Simulation summary

PZT 50/50 in R3 was studied in G0W0 from r²SCAN (with r²SCAN's spin-orbit coupling added), where its theoretical spin-orbit-corrected G0W0 minimum direct gap equals 3.92 eV and its theoretical energy difference between the lowest direct and fundamental quasiparticle gaps (G₀W₀ including spin–orbit coupling) equals 0.00 eV.

CsAgTe in Pmma was studied in G0W0 from r²SCAN (with r²SCAN's spin-orbit coupling added), where its theoretical spin-orbit-corrected G0W0 minimum direct gap equals 2.79 eV and its theoretical energy difference between the lowest direct and fundamental quasiparticle gaps (G₀W₀ including spin–orbit coupling) equals 0.00 eV.

Within G0W0 from r²SCAN (with r²SCAN's spin-orbit coupling added), cesium metavanadate in Pbcm is found to have a theoretical spin-orbit-corrected G0W0 minimum direct gap of 5.65 eV and a theoretical energy difference between the lowest direct and fundamental quasiparticle gaps (G₀W₀ including spin–orbit coupling) of 0.02 eV.

Ra<sub>2</sub>SbI in R-3m was studied in G0W0 from r²SCAN (with r²SCAN's spin-orbit coupling added), where its theoretical spin-orbit-corrected G0W0 minimum direct gap equals 2.03 eV and its theoretical energy difference between the lowest direct and fundamental quasiparticle gaps (G₀W₀ including spin–orbit coupling) equals 0.05 eV.

Rb<sub>2</sub>SiTe<sub>3</sub> in C2/m was studied in G0W0 from r²SCAN (with r²SCAN's spin-orbit coupling added), where its theoretical spin-orbit-corrected G0W0 minimum direct gap equals 2.45 eV and its theoretical energy difference between the lowest direct and fundamental quasiparticle gaps (G₀W₀ including spin–orbit coupling) equals 0.11 eV.

Within G0W0 from r²SCAN (with r²SCAN's spin-orbit coupling added), NbS<sub>2</sub>Br<sub>2</sub> in C2/m is found to have a theoretical spin-orbit-corrected G0W0 minimum direct gap of 2.68 eV and a theoretical energy difference between the lowest direct and fundamental quasiparticle gaps (G₀W₀ including spin–orbit coupling) of 0.03 eV.

Tl<sub>3</sub>InCl<sub>4</sub> in Pmm2 was studied in G0W0 from r²SCAN (with r²SCAN's spin-orbit coupling added), where its theoretical spin-orbit-corrected G0W0 minimum direct gap equals 3.00 eV and its theoretical energy difference between the lowest direct and fundamental quasiparticle gaps (G₀W₀ including spin–orbit coupling) equals 0.04 eV.

Within G0W0 from r²SCAN (with r²SCAN's spin-orbit coupling added), Pb<sub>6</sub>(Te<sub>2</sub>O<sub>6</sub>)(TeO<sub>3</sub>)<sub>2</sub>Br<sub>4</sub> in C2/m is found to have a theoretical spin-orbit-corrected G0W0 minimum direct gap of 3.97 eV and a theoretical energy difference between the lowest direct and fundamental quasiparticle gaps (G₀W₀ including spin–orbit coupling) of 0.00 eV.